Computed values

At the HSE level, the titanium-nitrogen pair (Ti(Hf)–N(i)) in monoclinic hafnia [P21/c] (net spin 0 μB at charge +1 and 1 μB at charge 0, in a metastable form at charge +1) (remark: one charge is never the lowest (negative U); such barriers missed their lab check, and real ones can be far lower) shows a classical barrier for electron capture at charge state +1 (configuration-coordinate diagram) of 1.56 eV and a nonradiative electron capture barrier in the Marcus approximation, charge state +1 before capture of 1.43 eV.